Computed values

Calculations on orthorhombic GaAl2N3 in Imm2 with r2SCAN yield a shear modulus (VRH average) of 125.5 GPa, a Young's modulus E in the Hill approximation of 313.1 GPa, a ν (Hill average) of 0.247, an empirically predicted hardness H_V of 18.95 GPa and a polycrystalline longitudinal elastic wave velocity v_l of 9.359 km/s. Calculations on monoclinic K2Li2PbO4 in C2/m with PBEsol yield a shear modulus (VRH average) of 31.22 GPa, a Young's modulus E in the Hill approximation of 80.32 GPa, a ν (Hill average) of 0.286, a polycrystalline longitudinal elastic wave velocity v_l of 4.567 km/s and a polycrystalline shear wave velocity of 2.499 km/s. With PBEsol, we obtain for trigonal SrMg2N2 in P-3m1 a shear modulus (VRH average) of 74.77 GPa, a Young's modulus E in the Hill approximation of 179.6 GPa, an elastic stiffness c11 of 196.5 GPa, an elastic stiffness c12 of 53.28 GPa and an elastic stiffness c13 of 53.44 GPa. Calculations on cubic Ta2TiIr in Fm-3m with PET-MAD-S 1.6 (machine-learned potential) yield a shear modulus (VRH average) of 69.49 GPa, a Young's modulus E in the Hill approximation of 186.4 GPa, an elastic stiffness c11 of 271.7 GPa, an elastic stiffness c12 of 157.2 GPa, an elastic stiffness c44 of 79.10 GPa and a ν (Hill average) of 0.341. Calculations on rhombohedral Cd4HgSTe4 in R3m with PBEsol yield a shear modulus (VRH average) of 14.12 GPa, a Young's modulus E in the Hill approximation of 38.24 GPa, an elastic stiffness c11 of 65.96 GPa, an elastic stiffness c12 of 33.81 GPa, an elastic stiffness c13 of 30.28 GPa and an elastic stiffness c33 of 71.92 GPa. Calculations on PbGe9Si2 in P3m1 with PET-MAD-S 1.6 (machine-learned potential) yield a shear modulus (VRH average) of 34.81 GPa, a Young's modulus E in the Hill approximation of 87.64 GPa, an elastic stiffness c11 of 109.0 GPa, an elastic stiffness c12 of 38.19 GPa, an elastic stiffness c13 of 29.85 GPa and an elastic stiffness c33 of 132.7 GPa. With PET-OMat-S (machine-learned potential), we obtain for trigonal Sr3Ag2Cu2P4 in P-3m1 a shear modulus (VRH average) of 25.83 GPa, a Young's modulus E in the Hill approximation of 67.77 GPa, an elastic stiffness c11 of 112.2 GPa, an elastic stiffness c12 of 52.43 GPa, an elastic stiffness c13 of 31.10 GPa and an elastic stiffness c33 of 93.82 GPa. With PET-OMat-S (machine-learned potential), we obtain for In6Bi3Pt in Cm (remark: doubtful: it relaxed to a cell whose proportions differ from the given one's by over 8%) a shear modulus (VRH average) of 9.09 GPa, a Young's modulus E in the Hill approximation of 24.87 GPa, a max. Γ phonon freq. (computed cell) of 151.6 cm^-1, an E_mix (ref. In3Bi2 and In3Pt2, both P-3m1) of 12.92 meV per atom, a ν (Hill average) of 0.367 and a polycrystalline longitudinal elastic wave velocity v_l of 2.305 km/s. With SevenNet-l3i5 (machine-learned potential), we obtain for tetragonal Cd2HgS2Te in I-4m2 a shear modulus (VRH average) of 13.13 GPa, a Young's modulus E in the Hill approximation of 35.85 GPa, an elastic stiffness c11 of 67.08 GPa, an elastic stiffness c12 of 28.69 GPa, an elastic stiffness c13 of 38.96 GPa and an elastic stiffness c33 of 51.45 GPa. With MACE-MPA-0 (machine-learned potential), we obtain for tetragonal Mg2TiCd in P4/mmm (remark: not the ground state) a shear modulus (VRH average) of 33.19 GPa, a Young's modulus E in the Hill approximation of 84.17 GPa, an elastic stiffness c11 of 78.78 GPa, an elastic stiffness c12 of 54.29 GPa, an elastic stiffness c13 of 47.17 GPa and an elastic stiffness c33 of 89.37 GPa. With SevenNet-l3i5 (machine-learned potential), we obtain for hexagonal YNi3Au2 in P6/mmm a shear modulus (VRH average) of 48.81 GPa, a Young's modulus E in the Hill approximation of 130.1 GPa, an elastic stiffness c11 of 206.4 GPa, an elastic stiffness c12 of 100.8 GPa, an elastic stiffness c13 of 86.90 GPa and an elastic stiffness c33 of 206.9 GPa. With MACE-MPA-0 (machine-learned potential), we obtain for orthorhombic RuCu3Al4 in Cmmm a shear modulus (VRH average) of 61.57 GPa, a Young's modulus E in the Hill approximation of 162.4 GPa, a ν (Hill average) of 0.319, a polycrystalline longitudinal elastic wave velocity v_l of 6.066 km/s, a polycrystalline shear wave velocity of 3.130 km/s and a Debye temperature from elastic constants of 441.5 K. With PBEsol, we obtain for triclinic CuHg2As2O8 in P-1 a shear modulus (VRH average) of 15.45 GPa, a Young's modulus E in the Hill approximation of 40.70 GPa, a max. Γ phonon freq. (computed cell) of 788.4 cm^-1, a maximum local spin moment of 0.601 μ_B, a ν (Hill average) of 0.317 and a polycrystalline longitudinal elastic wave velocity v_l of 2.979 km/s. Calculations on trigonal HfNbGaC in P-3m1 with SevenNet-l3i5 (machine-learned potential) yield a shear modulus (VRH average) of 65.57 GPa, a Young's modulus E in the Hill approximation of 172.7 GPa, an elastic stiffness c11 of 234.2 GPa, an elastic stiffness c12 of 111.8 GPa, an elastic stiffness c13 of 123.6 GPa and an elastic stiffness c33 of 227.5 GPa. With PET-OMAD-S (machine-learned potential), we obtain for CsCl-type RhIn in Pm-3m a shear modulus (VRH average) of 31.84 GPa, a Young's modulus E in the Hill approximation of 89.48 GPa, an elastic stiffness c11 of 165.1 GPa, an elastic stiffness c12 of 153.6 GPa, an elastic stiffness c44 of 80.61 GPa and a ν (Hill average) of 0.405. With PBEsol, we obtain for La2Hf2O7 in C2/m a shear modulus (VRH average) of 24.71 GPa, a Young's modulus E in the Hill approximation of 68.78 GPa, a ν (Hill average) of 0.392, a polycrystalline longitudinal elastic wave velocity v_l of 4.676 km/s and a polycrystalline shear wave velocity of 1.973 km/s. With PBEsol, we obtain for orthorhombic InAl2NP2 in Imm2 a shear modulus (VRH average) of 49.17 GPa, a Young's modulus E in the Hill approximation of 126.8 GPa, a ν (Hill average) of 0.289, an empirically predicted hardness H_V of 7.424 GPa and a polycrystalline longitudinal elastic wave velocity v_l of 6.661 km/s. With PET-OMAD-S (machine-learned potential), we obtain for rhombohedral AuIrSe2 in R-3m a shear modulus (VRH average) of 25.24 GPa, a Young's modulus E in the Hill approximation of 70.13 GPa, an elastic stiffness c11 of 127.2 GPa, an elastic stiffness c12 of 67.58 GPa, an elastic stiffness c13 of 87.82 GPa and an elastic stiffness c33 of 284.5 GPa. With MACE-MPA-0 (machine-learned potential), we obtain for RbNaS in P-6m2 a shear modulus (VRH average) of 9.29 GPa, a Young's modulus E in the Hill approximation of 24.20 GPa, an elastic stiffness c11 of 44.91 GPa, an elastic stiffness c12 of 25.92 GPa, an elastic stiffness c13 of 5.74 GPa and an elastic stiffness c33 of 30.60 GPa. Calculations on orthorhombic Mo2Al in Fmmm with EAM (force field) (remark: doubtful: it relaxed to a cell whose proportions differ from the given one's by over 8%) yield a shear modulus (VRH average) of 52.83 GPa, a Young's modulus E in the Hill approximation of 138.8 GPa, a ν (Hill average) of 0.313, a polycrystalline longitudinal elastic wave velocity v_l of 5.130 km/s, a polycrystalline shear wave velocity of 2.675 km/s and a Debye temperature from elastic constants of 350.7 K. Calculations on rhombohedral SrAgCu2 in R-3m with MACE-MPA-0 (machine-learned potential) yield a shear modulus (VRH average) of 17.05 GPa, a Young's modulus E in the Hill approximation of 45.28 GPa, an elastic stiffness c11 of 93.81 GPa, an elastic stiffness c12 of 55.76 GPa, an elastic stiffness c13 of 14.09 GPa and an elastic stiffness c33 of 62.99 GPa. Calculations on tetragonal CsSr2SbO in P4/mmm with PBEsol yield a shear modulus (VRH average) of 22.40 GPa, a Young's modulus E in the Hill approximation of 56.71 GPa, an elastic stiffness c11 of 68.71 GPa, an elastic stiffness c12 of 42.92 GPa, an elastic stiffness c13 of 12.79 GPa and an elastic stiffness c33 of 89.21 GPa. Calculations on hexagonal Ti4GaIn in P-6m2 with HSE06 yield a shear modulus (VRH average) of 69.81 GPa, a Young's modulus E in the Hill approximation of 176.6 GPa, an elastic stiffness c11 of 227.5 GPa, an elastic stiffness c12 of 117.9 GPa, an elastic stiffness c13 of 43.16 GPa and an elastic stiffness c33 of 263.7 GPa. Calculations on orthorhombic La2Au3Si in Pmm2 with PET-OMAD-S (machine-learned potential) (remark: doubtful: it relaxed to a cell whose proportions differ from the given one's by over 8%) yield a shear modulus (VRH average) of 26.61 GPa, a Young's modulus E in the Hill approximation of 72.07 GPa, a ν (Hill average) of 0.354, a polycrystalline longitudinal elastic wave velocity v_l of 3.287 km/s, a polycrystalline shear wave velocity of 1.562 km/s and a Debye temperature from elastic constants of 184.6 K. Calculations on TaW2Ru2 in I4/mmm with MACE-MPA-0 (machine-learned potential) yield a shear modulus (VRH average) of 46.17 GPa, a Young's modulus E in the Hill approximation of 130.7 GPa, an elastic stiffness c11 of 275.1 GPa, an elastic stiffness c12 of 263.9 GPa, an elastic stiffness c13 of 228.1 GPa and an elastic stiffness c33 of 324.0 GPa. With PBEsol, we obtain for CaInGeH in P3m1 a shear modulus (VRH average) of 31.66 GPa, a Young's modulus E in the Hill approximation of 77.65 GPa, an elastic stiffness c11 of 117.4 GPa, an elastic stiffness c12 of 39.09 GPa and an elastic stiffness c13 of 22.48 GPa. Calculations on orthorhombic cadmium diarsenide in Pna21 with PET-OMAD-S (machine-learned potential) yield a shear modulus (VRH average) of 17.95 GPa, a Young's modulus E in the Hill approximation of 47.80 GPa, a ν (Hill average) of 0.331, a polycrystalline longitudinal elastic wave velocity v_l of 3.643 km/s, a polycrystalline shear wave velocity of 1.829 km/s and a Debye temperature from elastic constants of 203.4 K. With SevenNet-0 (machine-learned potential), we obtain for triclinic Zn3CdP8 in P1 a shear modulus (VRH average) of 14.97 GPa, a Young's modulus E in the Hill approximation of 40.69 GPa, a max. Γ phonon freq. (computed cell) of 359.8 cm^-1, an E_mix (ref. CdP2 and ZnP2, both Pna21) of 4.187 meV per atom, a ν (Hill average) of 0.359 and a polycrystalline longitudinal elastic wave velocity v_l of 4.314 km/s. Calculations on hexagonal Ti5Nb in P6/mmm with PET-OMat-S (machine-learned potential) yield a shear modulus (VRH average) of 35.84 GPa, a Young's modulus E in the Hill approximation of 97.60 GPa, an elastic stiffness c11 of 182.9 GPa, an elastic stiffness c12 of 103.3 GPa, an elastic stiffness c13 of 64.89 GPa and an elastic stiffness c33 of 226.9 GPa. With MACE-MPA-0 (machine-learned potential), we obtain for FeAu7 in Fm-3m (remark: not the ground state) a shear modulus (VRH average) of 19.91 GPa, a Young's modulus E in the Hill approximation of 56.71 GPa, an elastic stiffness c11 of 140.4 GPa, an elastic stiffness c12 of 116.5 GPa, an elastic stiffness c44 of 28.10 GPa and a ν (Hill average) of 0.424. Calculations on YGaN2 in R3m with PET-OMat-S (machine-learned potential) yield a shear modulus (VRH average) of 35.54 GPa, a Young's modulus E in the Hill approximation of 96.94 GPa, an elastic stiffness c11 of 190.1 GPa, an elastic stiffness c12 of 75.14 GPa, an elastic stiffness c13 of 72.18 GPa and an elastic stiffness c33 of 255.6 GPa. With PET-MAD-S 1.6 (machine-learned potential), we obtain for monoclinic Mg4CdO5 in C2/m a shear modulus (VRH average) of 101.7 GPa, a Young's modulus E in the Hill approximation of 249.0 GPa, a ν (Hill average) of 0.224, a polycrystalline longitudinal elastic wave velocity v_l of 7.745 km/s, a polycrystalline shear wave velocity of 4.621 km/s and a Debye temperature from elastic constants of 704.6 K.